First-principles data

According to harmonic transition-state theory on RPBE//rev-vdW-DF2, the reaction W((CH3)3CN)2(CH3NCH2)(N(CH3)2)* → W((CH3)3CN)2(N(CH3)2)* + CH3NCH2* on W(110) (remark: the barrier may be too low, as DFT didn't follow the whole path; an earlier saddle may be higher) has a decadic logarithm of the forward rate coefficient in s⁻¹ at 200 °C of 11.7, a decadic logarithm of the forward rate coefficient in s⁻¹ at 300 °C of 12.0, a decadic logarithm of the forward rate coefficient in s⁻¹ at 400 °C of 12.2 and a lg(k_rev/s⁻¹) at 300 °C, site-normalised, unit coverages of 0.4.
At the rev-vdW-DF2 level, the surface step RuF₃(ads) → RuF₂(ads) + F(ads) on CsCl-structured RuSi(110) with mixed Ru/Si termination shows a r(Ru···F) of the scissile bond in the transition structure of 2.77 Å, a ν_imag of the transition state (magnitude, slab frozen) of 61 1/cm, a q_ads(TS), net Bader charge of -1.52 e and a ZPE correction to the forward barrier of -0.03 eV.
According to r2SCAN+rVV10, one Au atom on free-standing monolayer h-BN with a Stone-Wales defect (where it lands from above) (remark: this method missed its lab check; the atom heals the defect) has a z coordinate relative to the sheet's mid-plane of 2.35 Å.
At the B2GP-PLYP-D3(BJ)//ωB97X-D3(BJ) level, the CHFC⁺ + F + 2e⁻ channel in electron ionization of gas-phase CHF=CF (parent molecule: 1,2-difluorovinyl radical) (remark: not checked against measurements) shows a thermochemical reaction threshold ΔE(0 K) of 15.36 eV.
According to RPBE//rev-vdW-DF2, the reaction SiCl4* → SiCl3* + Cl* on Si-terminated tetragonal MoSi2(112) precovered with 3.2 CH per nm² (cell cross-section 1.24 nm^2) (remark: the saddle is mainly another motion than the bond's breaking; the reactant is unbound in this method, so this means little) has a transition-state energy relative to the adsorbed reactant of 0.58 eV.
According to r2SCAN on PBEsol geometries, disorder due to antisite defects in Pd₂Al₃ [P-3m1, trigonal] (chemical long-range order 0.00 on a scale from 0 for random to 1 for ordered) (remark: the lattice partly rebuilt itself on relaxing; a cell changed shape, which a film might not allow; not fully relaxed) has a rough proportion of the projected density of states (PDOS) at the Fermi energy due to aluminum of 25 % and a rough proportion of the projected density of states (PDOS) at the Fermi energy due to palladium of 75 %.
According to r2SCAN-D4//ωB97X-D3(BJ), the gas-phase dissociation Hf(tBu)Cl3 → Hf(tBu)Cl2 + Cl (remark: not checked against measurements) has a bond cleavage energy at 0 K of 5.38 eV.
According to transition-state theory on r2SCAN+rVV10, the reaction Al-O + H2O → Al-OH + H-O of one molecule with one Al-O bond in amorphous phase of Al₂O₃ (attack at Al 5-fold coordinated by O, leaving O 3-fold coordinated by Al at 118° and 148° to the reacting bond, one 1.83 Å bond chosen for low TS and product energies) (remark: not checked against measurements; a learned potential made the glass; other bonds change too; no tunnelling or back reaction) has a log10 of the pre-exponential factor in s⁻¹ at 25 °C, including the zero-point contribution of 13.2, a log10 of the pre-exponential factor in s⁻¹ at 400 °C, including the zero-point contribution of 13.1 and a log10 of the pre-exponential factor in s⁻¹ at 900 °C, including the zero-point contribution of 13.1.
According to HSE06 on r2SCAN+rVV10 geometries, vacancy-compensated Al-doped Pca2₁ ZrO₂, Al on 6.25% of cation sites and vacancies on 1.56% of O sites (Zr₃₀Al₂O₆₃ SQS supercell, one configuration, matched to the polar phase's (111) plane at -1% biaxial strain, own lowest-energy orientation) (remark: not checked against measurements; the best-oriented polar phase is strongly distorted) has a theoretical VBM–CBM gap (counting any defect levels) of 5.20 eV.
At the r²SCAN level, monoclinic (P21/c) ZrO₂ with Y on 6.25% and Gd on 6.25% of cation sites and compensating vacancies on 3.12% of O sites (zero stress, one Zr₂₈Y₂Gd₂O₆₂ special quasirandom structure (SQS)) (remark: not checked against measurements) shows a minimum pseudocubic lattice parameter of 5.199 Å, a second-longest pseudocubic lattice parameter of 5.247 Å and a largest pseudocubic lattice parameter of 5.357 Å.
At the r2SCAN+rVV10 level, V- and N-doped o-Hf₀.₅Zr₀.₅O₂ (Pca2₁), V on 12.5% of cation sites and N on 6.25% of anion sites (stress-free, one Hf₁₄Zr₁₄V₄O₆₀N₄ SQS, most favourable unconstrained ferroelectric reversal path identified in a cell of 32 f.u.) shows an average volume per cation in the transition-state structure of 33.72 Å³ and a theoretical VBM–CBM gap (at the transition state) of 2.24 eV.
According to rev-vdW-DF2, Al(CH3)2Cp adsorbed on Al/Ni-terminated NiAl(110) (remark: this method missed its lab check on binding energies) has a harmonic Gibbs free energy of adsorption at 10 Pa and 200 °C of 0.20 eV, a harmonic Gibbs free energy of adsorption at 10 Pa and 300 °C of 0.50 eV and a harmonic Gibbs free energy of adsorption at 10 Pa and 400 °C of 0.81 eV.
According to RPBE on PBEsol geometries, O interstitial at the 1/2⟨111⟩ screw dislocation in Mo [Im-3m, cubic] (Burgers vector b = 1/2⟨111⟩, ξ = ⟨111⟩, linear defect density of 1 per 8.1 Å) (remark: the same calculation in r2SCAN missed its lab check in other metals) has a dislocation binding energy Eb (Eb > 0 means attraction) of 1.60 eV.
According to PBE0-D3(BJ)/SMD//B3LYP-D4 with no outer waters and a literature proton hydration energy, the aqueous half-reaction [Pd(OH)4(H2O)2] + 2 e⁻ ⇌ [Pd(OH)4]²⁻ + 2 H2O (remark: the same calculation in ωB97M-V/SMD missed its lab check; the method's mean absolute error on like measurements is 0.38 V) has a standard reduction potential vs. SHE of 0.76 V.
At the GGA-PBEsol level, wurtzite-structure GaN with 41.7% of its cation sites occupied by Sc (film orientation (0001), biaxial strain +3%, one Ga₂₈Sc₂₀N₄₈ SQS, switching path: uniform, via layered hexagonal) (remark: not checked against measurements) shows a polarisation switching barrier of 103.2 meV per formula unit and an energy offset of the reversed-polarization state from the starting state, without dopant migration of -1.2 meV per formula unit.
At the transition-state theory on HSE06-D3(BJ)//r2SCAN+rVV10 level, the reaction C4H9S* + H2O → BuSH + OH* at a full inhibitor layer of butanethiol (bound by BuSH + OH* → C4H9S* + H2O; 2.7 per nm²) on non-crystalline TiO₂ with 4.1 surface OH groups per square nanometer (in-plane cell area 1.46 nm², pressure of the gas 10 Pa) (remark: r2SCAN+rVV10 missed its lab check on layers' densities and losses; one patch of a glass that a learned potential made) shows an Arrhenius Ea of the reaction from the adsorbed state at 250 °C of 0.50 eV, a log10(k/s⁻¹) from the adsorbed state at 250 °C of 7.6, a log10 of the rate constant of the reverse reaction in s⁻¹ at 250 °C of 7.0, an Arrhenius-form activation energy for release of the gaseous product from the surface at 250 °C of 0.93 eV, a log10 k_des (k_des in s⁻¹) for the gaseous product at 250 °C of 8.3 and a log10 of the reaction probability per surface collision at 250 °C of -2.3.